Computed values

Crystal; System; Functional; Remark; Result
low-density amorphous InGaZnO4 (5.24 g/cm³); "In atom (bonded to 5 O; 3.73 Å from the defect) at an O vacancy (charge 0; the missing O was bonded to 2 In and 1 Ga; nearest metals In at 1.7 Å, In at 1.8 Å, Ga at 2.2 Å, Ga at 2.9 Å and In at 3.4 Å)"; LAK on r2SCAN geometries; "such values missed their lab check, which had only other elements; a learned potential made the glass"; quadrupole coupling constant C_Q of ¹¹⁵In -222 MHz
In2O3 in the amorphous phase; In atom (bonded to 4 O at 2.01 to 2.06 Å), defect-free, quenched sample 4; r2SCAN with semicore states; "such values missed their lab check, which had only other elements; a learned potential made the glass"; quadrupole coupling constant C_Q of ¹¹⁵In 112 MHz
amorphous indium gallium zinc oxide with an atomic ratio of In:Ga:Zn = 2:1:1; In atom (bonded to 4 O at 2.01 to 2.19 Å), defect-free, quenched sample 7; r2SCAN with semicore states; "such values missed their lab check, which had only other elements; a learned potential made the glass"; quadrupole coupling constant C_Q of ¹¹⁵In 375 MHz
amorphous indium gallium zinc oxide with an atomic ratio of In:Ga:Zn = 3:1:2; "In atom (bonded to 5 O; 3.79 Å from the defect) at an O vacancy (charge 0; the missing O was bonded to 3 In; nearest metals In at 1.3 Å, In at 1.9 Å, In at 2.6 Å, In at 3.6 Å and Zn at 3.8 Å)"; HSE06 on r2SCAN geometries; "such values missed their lab check, which had only other elements; a learned potential made the glass"; quadrupole coupling constant C_Q of ¹¹⁵In 184 MHz
amorphous In-Ga-O with In:Ga = 3:1; In atom (bonded to 6 O at 2.05 to 2.44 Å), defect-free, quenched sample 1; LAK on r2SCAN geometries; "such values missed their lab check, which had only other elements; a learned potential made the glass"; quadrupole coupling constant C_Q of ¹¹⁵In -289 MHz
amorphous indium gallium zinc oxide with an atomic ratio of In:Ga:Zn = 10:1:1; "In atom (bonded to 4 O; to 5 O without the defect; 3.33 Å from the defect) at interstitial H (charge -1; as a hydroxyl; nearest metals In at 2.6 Å, Ga at 2.7 Å, In at 2.7 Å, In at 3.1 Å and Zn at 3.2 Å)"; r²SCAN; "such values missed their lab check, which had only other elements; a learned potential made the glass; metals trap two of the electrons, and in HSE06 such forms are almost never as stable as charge +1; includes a lasting rearrangement of the glass; the sign means little, as η is near 1"; "quadrupole coupling constant C_Q of ¹¹⁵In -249 MHz; electric field gradient asymmetry parameter 0.96"
amorphous In-Ga-Zn oxide (In:Ga:Zn = 5:1:3); "In atom (bonded to 6 O; 2.84 Å from the defect) at an O vacancy holding two H (charge +2; as one H on metal and a hydroxyl; the missing O was bonded to 3 In and 1 Zn; nearest metals In at 2.1 Å, In at 2.1 Å, In at 2.6 Å, Zn at 2.7 Å and In at 3.6 Å)"; HSE06 on r2SCAN geometries; "such values missed their lab check, which had only other elements; a learned potential made the glass; includes a lasting rearrangement of the glass"; quadrupole coupling constant C_Q of ¹¹⁵In -205 MHz
amorphous In-Ga-Zn oxide (In:Ga:Zn = 1:1:2); "In atom (bonded to 6 O; 3.61 Å from the defect) at an O vacancy (charge 0; the missing O was bonded to 1 In, 1 Ga and 2 Zn; nearest metals Zn at 1.6 Å, In at 1.9 Å, Zn at 2.3 Å, Ga at 2.5 Å and Zn at 3.2 Å)"; r²SCAN; "such values missed their lab check, which had only other elements; a learned potential made the glass; it may ionize in a larger cell; includes a lasting rearrangement of the glass"; "quadrupole coupling constant C_Q of ¹¹⁵In 167 MHz; electric field gradient asymmetry parameter 0.87"